At the PET-OMat-S+D3(BJ) (machine-learned potential) level, SrSiN$_{2}$ (I$\bar{4}$2d, #122) (remark: without LO-TO splitting) shows a highest zone-center phonon frequency of 921 cm⁻¹.